DFT results

formula, space group, case, method, remark, energy per atom referenced to the R3m-ordered phase with 29% unlike pairs [meV/atom]
Ge7S3Se4, R3m, "R3m ordered phase, 14% dissimilar pairs", PBE, -, 0.106
Mg3Zn4O7, R3m, "R3m ordered phase, 14% dissimilar pairs", SCAN, doubtful: it includes the strain energy of another functional's geometry, 3.133